Computed values

r2SCAN+rVV10 on rescaled rev-vdW-DF2 geometries run on a layer of atomic O on the Ru/Si-terminated CsCl-type RuSi(110) surface, 9.6 O atoms/nm² (remark: the same calculation in rev-vdW-DF2 missed its lab check on pure metals; the layer reconstructs the surface, and other reconstructions may be lower; metastable, as a structure with another adatom moved lies lower) finished: mean adsorption energy per O atom (O taken from gaseous H2O minus H2, negative if exothermic) = -0.34 eV
r2SCAN+rVV10//rev-vdW-DF2 run on HCOOH* → COOH* + H* step on the (0001) facet of Ru precovered with 1.3 hfac per nm², 1.59 nm² cell, hfac: hexafluoroacetylacetonate (remark: not checked against measurements; an adsorbed state may be short-lived) finished: reaction energy (each species adsorbed separately) = -0.60 eV
r2SCAN+rVV10 run on hydroxylated α-Al2O3(0001), with 15.3 bridging OH per nm², band of the symmetric Al-O stretch of O bonded to three Al (mixed with the rock of CH3 bonded to Al; one mode per cell) at the reacting site after the step O-SiMe3* + AlMe3 → O-AlMe2* + SiMe4 (earlier: SiMe3(NMe2) binds at O-H and loses NMe2 as HNMe2), 1.4 nm² cell (remark: such values missed their lab check in r2SCAN+rVV10; the product may have lower forms; less sure, as it couples to atoms that were held) finished: harmonic wavenumber = 618 cm-1
RPBE-D3(0) on r2SCAN+rVV10 geometries run on single Ne atom on a freestanding 1H-WSe₂ monolayer with one Se vacancy in the top surface (remark: r2SCAN+rVV10 missed its lab check on the few such cases measured; new bonds form within the sheet) finished: energy relative to the free gas (in its well within the opening) = 2.99 eV
r²SCAN run on amorphous indium gallium zinc oxide with an atomic ratio of In:Ga:Zn = 2:3:1, O atom (bonded to 2 In and 2 Ga; 2.85 Å from the defect) at an O vacancy (charge 0; the missing O was bonded to 1 In and 2 Ga; nearest metals Ga at 1.6 Å, Ga at 1.6 Å, In at 2.3 Å, Ga at 3.5 Å and Ga at 3.8 Å) (remark: not checked against measurements; a learned potential made the glass; with the core hole its sign may differ) finished: initial-state O 1s binding-energy shift (relative to its element's mean in the defect-free film) = -0.13 eV, initial-state O 1s binding-energy shift (relative to the same atom without the defect) = 0.01 eV
r2SCAN+rVV10 run on initially bare tetragonal SrTiO3(001), TiO2-ended, after replacing 2.5 O per nm² by S, 1.21 nm² cell (remark: a rebuilt layer, which a real surface needn't reach) finished: mean Bader charge before the modification (surface Ti bonded to 1 S of the added atoms) = 2.30 e, mean Bader charge after the modification (surface Ti bonded to 1 S of the added atoms) = 2.19 e, mean length of the intact back bonds to O before the modification (surface Ti bonded to 1 S of the added atoms) = 1.931 Å, mean length of the intact back bonds to O after the modification (surface Ti bonded to 1 S of the added atoms) = 1.890 Å
r2SCAN on HSE06 geometries run on GaN, nearest-neighbor Li_{Ga}–F_{N} pair, charge +1, spin 1/2, about Cs symmetry, nucleus: Ga with 4 N at 1.92 to 1.96 Å, 1.95 Å from the atom with the most spin, mean of 2 alike finished: quadrupole coupling eQVzz/h of ⁶⁹Ga = 14.6 MHz, net spin on the atom (in its Voronoi cell) = -0.007 electrons
GGA-PBEsol run on polar Pca2₁ phase of HfO₂ with 12.5 cat.% Ce, (111) film at +2% biaxial strain, one quasi-random Hf28Ce4O64 cell, uniform polarization reversal with the polar and spacer layers swapping roles (remark: not checked against measurements) finished: energy of the reversed state relative to the start, with the dopants left in place = 5.7 meV per formula unit, spontaneous polarization (half the charge switched along c) = 44.1 μC/cm²
r²SCAN run on amorphous In-Ga oxide (In:Ga = 1:1), In atom (bonded to 5 O; 2.95 Å from the defect) at interstitial H (charge +1; as a hydroxyl; nearest metals Ga at 2.4 Å, In at 2.6 Å, In at 2.6 Å, In at 2.7 Å and In at 2.9 Å) (remark: such values missed their lab check, which had only other elements; a learned potential made the glass) finished: quadrupole coupling C_Q of ¹¹⁵In = 287 MHz, field-gradient asymmetry η = 0.69
optB88-vdW//rev-vdW-DF2 run on AlH(CH₃)₂* dissociation to AlH(CH₃)* and CH₃* on the Al-terminated RuAl(100) surface at a precoverage of 13.0 F nm⁻², 1.07 nm² cell (remark: the same calculation in rev-vdW-DF2 missed its lab check on clean surfaces' barriers; the barrier may be too high, as the path starts above the reactants' lowest state; the saddle has no imaginary mode on a rigid slab; the surface itself rearranges; the layer rearranges into a higher form than its reference, and a lower one may exist; any barrier to entering the layer is left out; the saddle is mainly another motion than the bond's breaking) finished: energy of the transition state relative to the gas-phase reactant = -0.57 eV
harmonic transition-state theory on r2SCAN+rVV10//rev-vdW-DF2 run on the reaction Al(CH3)3* → Al(CH3)2* + CH3* on Al-terminated Al3Ta(110) precovered with 8.6 Cl per nm², 1.4 nm² cell (remark: the same calculation in rev-vdW-DF2 missed its lab check on clean surfaces' barriers; the layer has a lower arrangement that the search missed; the surface itself rearranges; counts from the reactant's rearranged layer; the top may be too high, as its layer is in a higher form than the reactant's; may include a further rebuilding of the surface; any barrier to entering the layer is left out; only an estimate, as no saddle converged) finished: log10 of the reaction probability per collision from the gas (300 °C, if the layer doesn't block it) = -7.2
r2SCAN+rVV10 run on hydroxylated monoclinic HfO2(001), with 7.6 bridging OH per nm², band of the Hf-Cl stretch of Cl bonded to Hf (the lower in wavenumber of 2 such; one mode per cell) at the reacting site before the step O-H* + O-HfCl3* → (O)2HfCl2* + HCl (earlier: HfCl4 binds at O-H and loses Cl as HCl; one surface proton had also moved), 1.1 nm² cell (remark: such values missed their lab check in r2SCAN+rVV10; less sure, as it couples to atoms that were held) finished: harmonic wavenumber = 309 cm-1, harmonic wavenumber with D in place of H = 308 cm-1